DFT results

Sb2 adsorbed on single-layer 1T-PtSe₂, lowest heaped or upright form | r2SCAN+rVV10 | minimum Sb–Sb distance within the cluster 2.49 Å | closest contact with a surface Se atom 3.59 Å | Bader net charge on the supported cluster (positive = electron-deficient) 0.07 e | Hirshfeld net spin population N↑ − N↓ of the cluster 0.0 Bohr magnetons | E_adh (vs. isolated cluster at its as-adsorbed geometry, positive if bound) 0.31 eV